Within LDA, FeAl2 (space group P4/mmm, tetragonal) is found to have a DOS near EF (about ±0.4 eV) of 0.643 states/eV per atom, a DOS spin polarization near EF of -32.14 % and a largest single-site spin moment (m_max) of 0.650 μB.
Within LDA, a Cd-on-Sn substitution in WNi9Sn2 (space group P4/mmm, tetragonal) (substitution level 1/8) is found to have a DOS near EF (about ±0.4 eV) of 0.743 states/eV per atom.